Q: What does r²SCAN+rVV10 give for the (331) surface of PbO2 (space group Fm-3m)?
A: The γ_surf is 0.9 J/m^2.

Task: estimate the r²SCAN+rVV10 result for the (001) surface of monoclinic BiSrTl3Te4 (space group Cm, #8) (remark: may be polar).
Answer: γ_surf 0.2 J/m^2

Q: What does r2SCAN meta-GGA give for the (110) surface of cubic Rb2CsAs (space group Fm-3m, #225)?
A: The γ_surf is 0.3 J/m^2.

Q: What does r2SCAN meta-GGA give for the (110) surface of tetragonal Al2MgO4 (space group I-4, #82) (remark: may be polar)?
A: The γ_surf is 2.2 J/m^2.
In experiments on Al2MgO4 (spinel, Fd-3m), the mean surface energy is 1.8 J/m² (surface enthalpy, average over faces, derived indirectly, oxide melt solution calorimetry).

Task: estimate the r²SCAN+rVV10 result for the (11-20) surface of rhombohedral Nb3MnSe8 (space group R3m, #160).
Answer: γ_surf 1.2 J/m^2

Task: estimate the r2SCAN meta-GGA result for the (110) surface of tetragonal Sn2Ru4TaLu (space group I4_1/amd, #141).
Answer: γ_surf 2.1 J/m^2

Task: estimate the r2SCAN meta-GGA result for the (001) surface of tetragonal Tc2SrRb2O5F2 (space group I4/mmm, #139).
Answer: γ_surf 0.1 J/m^2

Task: estimate the r²SCAN+rVV10 result for the (112) surface of tetragonal Sn2CdAs2 (space group I4_1/amd, #141).
Answer: γ_surf 0.5 J/m^2

Q: What does r2SCAN meta-GGA give for the (010) surface of monoclinic NiFeY6 (space group P2_1/m, #11)?
A: The γ_surf is 1.1 J/m^2.

Q: What does r²SCAN+rVV10 give for the (001) surface of tetragonal LaSbS (space group P4/nmm, #129)?
A: The γ_surf is 0.8 J/m^2.

Task: estimate the DFT (PBEsol) result for the (10-11) surface of La2Rh3Ge (space group R-3m).
Answer: γ_surf 1.4 J/m^2

Q: What does r2SCAN meta-GGA give for the (001) surface of tetragonal BeCo2 (space group I4/mmm, #139)?
A: The γ_surf is 2.3 J/m^2.